Simulation summary

[r²SCAN with a full core hole] amorphous In-Ga-O with In:Ga = 1:2, O atom (of a hydroxyl; neighbours Ga at 1.88 Å (which has 4 O), Ga at 1.91 Å (5 O); H at 0.984 Å; 0.98 Å from the defect) at interstitial H (charge +1; as a hydroxyl; nearest metals Ga at 2.6 Å, Ga at 2.6 Å, Ga at 2.7 Å, Ga at 3.1 Å and In at 3.3 Å), spectrum broadened by 1 eV, photon energies calibrated using the experimental ZnO peak (remark: not checked against measurements; a learned potential made the glass; includes a lasting rearrangement of the glass): O K-edge XAS cross section at the maximum of the sole peak = 1.29 Mb
[LAK with a full core hole on r²SCAN geometries] amorphous mixed oxide of indium, gallium and zinc in the atomic proportions 3:2:1, O atom (neighbours Ga at 1.84 Å (which has 4 O), Zn at 2.14 Å (6 O), In at 2.27 Å (5 O), In at 2.31 Å (6 O); 3.29 Å from the defect) at an O vacancy (charge +2; the missing O was bonded to 2 In, 1 Ga and 1 Zn; nearest metals Zn at 2.5 Å, In at 2.8 Å, Ga at 2.8 Å, In at 3.3 Å and In at 3.5 Å), spectrum broadened by 1 eV, photon energies calibrated using the experimental ZnO peak (remark: not checked against measurements; a learned potential made the glass; includes a lasting rearrangement of the glass): O K-edge XAS peak cross-section (1st of 3 peaks) = 1.05 Mb, σ_abs at O K-edge peak 2 of 3 = 0.54 Mb, absolute height of the 3rd of 3 oxygen K-edge absorption peaks = 0.75 Mb
[r²SCAN with a full core hole] reduced-density amorphous InGaZnO4 (ρ = 4.75 g cm⁻³), O atom (neighbours Ga at 1.82 Å (which has 4 O), Zn at 1.88 Å (3 O), In at 2.54 Å (4 O); 3.37 Å from the defect) at an O vacancy (charge 0; the missing O was bonded to 2 In and 1 Ga; nearest metals In at 1.5 Å, Ga at 1.9 Å, Zn at 3.0 Å, In at 3.1 Å and Ga at 3.4 Å), spectrum broadened by 1 eV, photon energies calibrated using the experimental ZnO peak (remark: not checked against measurements; a learned potential made the glass; includes a lasting rearrangement of the glass): O K-edge XAS peak cross-section (1st of 3 peaks) = 1.33 Mb, σ_abs at O K-edge peak 2 of 3 = 0.50 Mb, absolute height of the 3rd of 3 oxygen K-edge absorption peaks = 0.58 Mb
[LAK with a full core hole on r²SCAN geometries] amorphous mixed oxide of indium, gallium and zinc in the atomic proportions 5:1:6, O atom (neighbours In at 2.09 Å (which has 5 O), Zn at 2.09 Å (5 O), In at 2.15 Å (6 O), In at 2.20 Å (6 O)), defect-free quenched configuration #7, spectral broadening 1 eV, measured ZnO peak used as the energy calibration standard (remark: not checked against measurements; a learned potential made the glass): O K-edge XAS peak cross-section (1st of 4 peaks) = 0.59 Mb, σ_abs at O K-edge peak 2 of 4 = 0.79 Mb, absolute height of the 3rd of 4 oxygen K-edge absorption peaks = 0.80 Mb, oxygen K-edge X-ray absorption cross section at peak 4 of 4 = 0.34 Mb
[r²SCAN with a full core hole] amorphous In-Zn-O with In:Zn = 1:2, O atom (of a hydroxyl; neighbours Zn at 1.92 Å (which has 4 O), Zn at 2.02 Å (4 O), In at 2.34 Å (6 O); H at 1.031 Å; 1.03 Å from the defect) at interstitial H (charge +1; as a hydroxyl; nearest metals Zn at 2.3 Å, Zn at 2.4 Å, Zn at 2.5 Å, In at 2.6 Å and Zn at 2.7 Å), spectrum broadened by 1 eV, photon energies calibrated using the experimental ZnO peak (remark: not checked against measurements; a learned potential made the glass; includes a lasting rearrangement of the glass): O K-edge XAS peak cross-section (1st of 2 peaks) = 0.98 Mb, σ_abs at O K-edge peak 2 of 2 = 1.27 Mb
[r²SCAN with a full core hole] amorphous In-Ga-O with In:Ga = 2:1, O atom (neighbours Ga at 1.88 Å (which has 5 O), Ga at 2.04 Å (5 O), In at 2.15 Å (6 O); 2.49 Å from the defect) at an O vacancy (charge 0; the missing O was bonded to 1 In and 2 Ga; nearest metals Ga at 2.0 Å, In at 2.1 Å, Ga at 2.3 Å, In at 2.4 Å and In at 3.2 Å), spectrum broadened by 1 eV, photon energies calibrated using the experimental ZnO peak (remark: not checked against measurements; a learned potential made the glass): O K-edge XAS peak cross-section (1st of 3 peaks) = 1.11 Mb, σ_abs at O K-edge peak 2 of 3 = 0.75 Mb, absolute height of the 3rd of 3 oxygen K-edge absorption peaks = 0.86 Mb
[LAK with a full core hole on r²SCAN geometries] amorphous Ga-Zn-O with Ga:Zn = 1:2, O atom (neighbours Ga at 1.83 Å (which has 4 O), Ga at 1.83 Å (4 O), Ga at 2.08 Å (5 O)), defect-free quenched configuration #1, spectral broadening 1 eV, measured ZnO peak used as the energy calibration standard (remark: not checked against measurements; a learned potential made the glass): O K-edge XAS peak cross-section (1st of 3 peaks) = 1.15 Mb, σ_abs at O K-edge peak 2 of 3 = 0.68 Mb, absolute height of the 3rd of 3 oxygen K-edge absorption peaks = 0.65 Mb
[LAK with a full core hole on r²SCAN geometries] amorphous In-Ga-O with In:Ga = 3:1, O atom (neighbours Ga at 1.85 Å (which has 5 O), In at 2.05 Å (5 O), In at 2.12 Å (5 O); 2.39 Å from the defect) at an O vacancy (charge +2; the missing O was bonded to 3 In and 1 Ga; nearest metals In at 2.2 Å, Ga at 2.2 Å, In at 2.3 Å, In at 2.5 Å and In at 3.3 Å), spectrum broadened by 1 eV, photon energies calibrated using the experimental ZnO peak (remark: not checked against measurements; a learned potential made the glass; the structure isn't a minimum in HSE06): O K-edge XAS peak cross-section (1st of 5 peaks) = 0.83 Mb, σ_abs at O K-edge peak 2 of 5 = 0.65 Mb, absolute height of the 3rd of 5 oxygen K-edge absorption peaks = 0.58 Mb, oxygen K-edge X-ray absorption cross section at peak 4 of 5 = 0.56 Mb, oxygen K-edge X-ray absorption cross section at peak 5 of 5 = 0.56 Mb